Computed values

Calculations on hafnium at the silicon position adjacent to carbon at the silicon position in beta-Si$_{3}$N$_{4}$ (charge +1, spin 1/2, about C1 symmetry, nucleus: Si with 4 N at 1.73 to 1.74 Å, 1.73 Å from the atom with the most spin) with r2SCAN on HSE06 geometries yield a N↑ − N↓ in the atom's Voronoi cell of 0.006 electrons.
With rev-vdW-DF2, we obtain for CH$_{3}$ on the Si-terminated (111) facet of TiSi$_{2}$ (C54 structure) after preadsorption of 1.7 C$_{6}$H$_{6}$ per nm² (in-plane cell area 1.82 nm²) a minimum adsorbate–surface C–Si distance of 1.92 Å and a r$_{max}$(C–H), adsorbate-internal bonds of 1.12 Å.
Calculations on the band of the symmetric C-H stretch of CH2 bonded to C and Mo (one mode per cell) at the reacting site after the step O-MoCl4* + AlEt3 → O-MoEtCl3* + AlEt2Cl (earlier: MoCl5 binds at O-H and loses Cl as HCl) on α-cristobalite SiO$_{2}$(101) surface with 4.9 single silanol groups per nm² (in-plane cell area of 1.6 nm²) with PBEsol (remark: such values missed their lab check in r2SCAN+rVV10; another conformer than in r2SCAN+rVV10; the product may have lower forms) yield a harmonic vibrational frequency of 2946 1/cm.
Calculations on a vacant nitrogen site adjacent to yttrium at the aluminum position in AlN (charge +2, spin 1/2, about Cs symmetry, nucleus: Al with 4 N at 1.82 to 2.22 Å, 3.82 Å from the atom with the most spin) with DD-PBE0 on HSE06 geometries (remark: the isotropic part lacks core polarization) yield an a$_{iso}$(²⁷Al) of -6.92 MHz and a ²⁷Al anisotropic hyperfine constant b (A∥ = a + 2b) of 1.59 MHz.
Calculations on Se on O's site in monoclinic ZrO2 [P21/c] (on the O site with 3 Zr neighbours at a mean 2.09 Å, net spin 0 μB at charge 0 and 1 μB at charge -1) with HSE06 + one-dimensional multiphonon theory (remark: from an extrapolated curve; near or past the s-wave limit, so it only shows fast capture; such values missed their lab check badly, and real capture can be far faster) yield a direct non-radiative multiphonon capture cross-section for electrons at room temperature, defect initially in charge state 0 of 7.6e-15 cm², a direct non-radiative multiphonon capture cross-section for electrons at 150 K, defect initially in charge state 0 of 6.5e-15 cm², a direct non-radiative multiphonon capture cross-section for electrons at 450 K, defect initially in charge state 0 of 8.9e-15 cm², a direct multiphonon electron capture coefficient at room temperature for the defect in charge state 0 of 5.1e-08 cm³/s and an E$_{a}$ of the electron capture cross section around 300 K, defect initially in charge state 0 of 0.01 eV.
With harmonic transition-state theory on optB88-vdW//rev-vdW-DF2, we obtain for the reaction SiH3Cl* → SiH2Cl* + H* on Ni/Si-terminated NiSi(111) precovered with 1.9 Me-amd per nm² (1.54 nm² cell, Me-amd: N,N'-dimethylacetamidinate) (remark: the same calculation in rev-vdW-DF2 missed its lab check on clean surfaces' barriers; an adsorbed state may be short-lived; the layer rearranges into a higher form than its reference, and a lower one may exist; the search may have missed a lower arrangement of the layer; the barrier may be too low, as DFT didn't follow the whole path; getting through the layer probably has a higher barrier) a log10 of the forward rate coefficient in s⁻¹ at 200 °C of 9.5, a log10 of the forward rate coefficient in s⁻¹ at 300 °C of 9.8 and a log10 of the forward rate coefficient in s⁻¹ at 400 °C of 10.1.
Calculations on interstitial phosphorus beneath the stepped Ru(10-15) surface (P areal density 1.0 nm⁻², energetically preferred site between 2.15 and 4.3 Å deep) with r2SCAN+rVV10 on rescaled rev-vdW-DF2 geometries (remark: the same calculation in rev-vdW-DF2 missed its lab check on pure metals; metastable, as a structure with a displaced host atom lies over 1 eV lower) yield a P absorption energy E$_{abs}$ referenced to gas-phase PH$_{3}$ − 3/2 H$_{2}$ (negative values are exothermic) of 3.43 eV and an energy relative to the adsorbed state P* of 6.51 eV.
Calculations on restructured clean β-Ga$_{2}$O$_{3}$(010) after a surface uptake of 10.2 HCl nm⁻² (surface area of 1.37 nm² per cell) with r2SCAN+rVV10 (remark: a rebuilt layer, which a real surface needn't reach; from a provisional projection) yield a back-bond strength as mean ICOHP after modification, intact Ga–O bonds of surface Ga bonded to 1 added Cl of -4.61 eV.